Simulation summary

GGA-PBEsol run on α-cristobalite SiO₂(101) with a single-silanol density of 4.9 nm⁻², band of the O-C stretch of CH3 bonded to O (mixed with the Hf-O stretch of O bonded to C and Hf; the higher in wavenumber of 2 such; one mode per cell) at the reacting site after the step O-Hf(OMe)3* + H2O → O-Hf(OH)(OMe)2* + MeOH (earlier: Hf(OMe)4 monomer binds at O-H and loses OMe as MeOH), 1.6 nm² surface cell (remark: such values missed their lab check in r2SCAN+rVV10; the product may have lower forms) finished: harmonic vibrational frequency = 1211 1/cm